Within r2SCAN+rVV10 with HSE06 band edges, H_i in Cs2Ac2ZrSe6 (space group C2/m) is found to have a transition level (+/−) above E_v of 1.66 eV and a transition level (+/−) below E_c of 1.02 eV.

a (001)-oriented ZnGeAsP surface (space group Cc) (top layer half a layer of AsP, then ZnGe, from the bulk band edges) was studied in r2SCAN meta-GGA, where its VBM depth below vacuum equals 5.29 eV.

Within r2SCAN with HSE06 band edges, Sr_Ag in TmAgSe2 (space group P212121) (in the growth regime where the defect forms most readily) is found to have a formation energy E_f of the defect with charge +1 for a Fermi level at the top of the valence band of 0.61 eV and a formation energy E_f of the defect with charge 0 for a Fermi level at the top of the valence band of 2.62 eV.

V vacancy in zircon-type LuVO4 (space group I41/amd) was studied in HSE06 hybrid DFT (remark: further charges may be stable), where its double donor level (2+/+) above E_v equals 1.58 eV, its double donor level (2+/+) below E_c equals 2.90 eV, its transition level (+/−) above E_v equals 3.23 eV, its transition level (+/−) below E_c equals 1.25 eV, its transition level (−/3−) above E_v equals 3.97 eV and its transition level (−/3−) below E_c equals 0.50 eV.

Within r2SCAN with HSE06 band edges, V_Sr in Sr2O(CN2) (space group R-3m) is found to have a zero-phonon transition energy for electron capture by the q = -1 defect of 3.23 eV, a relaxation energy for electron capture in charge state -1 of 0.81 eV, a mean phonon energy ħω for electron capture at q = -1 of 57 meV, a lower bound on the Huang–Rhys factor S for electron capture in charge state -1 of 14.1, a classical electron capture barrier for charge state -1 of 1.82 eV and a photoluminescence peak energy for radiative recombination of a conduction-band electron with the defect in charge state -1 of 2.42 eV.

Mn_Hf in Hf3ZrO8 (space group P-1) (on the 2i (0.22, 0.21, 0.98) site) was studied in r2SCAN with HSE06 band edges, where its unpaired electron count at charge +1 equals 2, its unpaired electron count at charge 0 equals 3, its unpaired electron count at charge -1 equals 4 and its unpaired electron count at charge -2 equals 5.

Within HSE06 hybrid DFT, Pb on Bi's site in kyawthuite (BiSbO4) (space group C2/c) is found to have a donor level (+/0) above E_v of 0.74 eV, a donor level (+/0) below E_c of 3.55 eV, an acceptor level (0/−) above E_v of 1.20 eV and an acceptor level (0/−) below E_c of 3.09 eV.

Within r2SCAN+U, BaMn4O8 (space group I4/m) is found to have a Mn magnetic moment of 3.09 μ_B.

V_Zn in ZnBe3Te4 (space group P-43m) (in the growth regime where the defect forms most readily) was studied in r2SCAN with HSE06 band edges (remark: further charges may be stable), where its formation energy E_f of the defect with charge +1 for a Fermi level at the top of the valence band equals 1.96 eV, its formation energy E_f of the defect with charge 0 for a Fermi level at the top of the valence band equals 1.89 eV, its formation energy E_f of the defect with charge -1 for a Fermi level at the top of the valence band equals 2.07 eV and its formation energy E_f of the defect with charge -2 for a Fermi level at the top of the valence band equals 2.97 eV.

Within HSE06 hybrid DFT, LiTl3S2 (space group C2/m) is found to have a calculated band gap of the monolayer of 2.34 eV.

I on Se's site in Rb3GePSe7 (space group P-1) (site 2i at 0.47 0.48 0.7) was studied in r2SCAN+rVV10 with HSE06 band edges, where its unpaired electron count at charge +1 equals 0.00, its unpaired electron count at charge 0 equals 1 and its unpaired electron count at charge -1 equals 0.00.

Within HSE06 hybrid DFT, a nearest-neighbor Ga_As–Sn_Ga pair in cubic GaAs (remark: Ga_As–Sn_Ga(+1) can rearrange into a lower defect) is found to have a complex binding energy for Fermi energy at the valence band edge (positive means attraction) of 0.30 eV.

Within RPA+ on HSE06's orbitals, B migration by the interstitial mechanism in HfZrO4 (ordered ferroelectric, charge -1) (remark: this method missed its lab check) is found to have an activation energy for migration along [0 0 1] of 1.54 eV.

A self-localized electron in MgZnSe2 (space group Pna21) was studied in r2SCAN+rVV10 (remark: no self-trapped carrier was found), where its polaron binding energy equals 0.00 eV.

a (110)-oriented TiCoB3 surface (space group Cmcm) (top layer Ti, then Co) was studied in r2SCAN meta-GGA, where its out-of-plane displacement of outer titanium atoms (positive away from the slab centre) equals -0.10 Å.

Cd_Ag in AgCd2GaSe4 (space group I-42m) (in the growth regime where the defect forms most readily) was studied in r2SCAN+rVV10 with HSE06 band edges (remark: further charges may be stable), where its midgap formation energy equals 0.05 eV.

S_O in C12H10CdN2O8 (space group P2/c) (Wyckoff position 4g (0.25, 0.05, 0.2), in equilibrium with the host's decomposition products) was studied in r2SCAN+rVV10 with HSE06 band edges, where its formation energy E_f of the defect with charge +1 for a Fermi level at the top of the valence band equals 0.33 eV and its formation energy E_f of the defect with charge 0 for a Fermi level at the top of the valence band equals 0.10 eV.

La_Ca in orthorhombic CaBi2Ta2O9 (in the growth regime where the defect forms most readily) was studied in r2SCAN with HSE06 band edges (remark: further charges may be stable), where its formation energy E_f of the defect with charge +1 for a Fermi level at the top of the valence band equals -2.74 eV.

Within r2SCAN with HSE06 band edges, N_F in Ba2BN2F (space group Pnma) is found to have an acceptor level (0/−) above E_v of 1.07 eV, an acceptor level (0/−) below E_c of 2.62 eV, a double acceptor level (−/2−) above E_v of 2.22 eV and a double acceptor level (−/2−) below E_c of 1.47 eV.

Within r2SCAN+rVV10, a (100)-oriented MgCd3Se4 surface (space group P-43m) (top layer half a layer of Cd, then 2 Se, from the bulk band edges) is found to have a VBM depth below vacuum of 5.92 eV.

Within HSE06 hybrid DFT, a (001)-oriented C2H3ClCuN surface (space group Pnma) (top layer 2 H, then C, from the bulk band edges) is found to have a VBM depth below vacuum of 5.34 eV.

a (130)-oriented K2GeAs2 surface (space group Ibam) (top layer K, then As and As, from the bulk band edges) was studied in r2SCAN+rVV10, where its VBM depth below vacuum equals 2.61 eV.

Within DD-RSH-CAM, S_O in Li2Mg2P3O9N (space group P213) (crystallographic site 12b, atomic coordinates (0.01, 0.89, 0.21)) is found to have a donor level (+/0) above E_v of 3.29 eV and a donor level (+/0) below E_c of 6.86 eV.

Within HSE06 hybrid DFT, Cr on Hf's site in HfZr3O8 (space group I-42m) is found to have a free-to-bound emission linewidth at 300 K (electron capture in charge state 0) of 0.91 eV.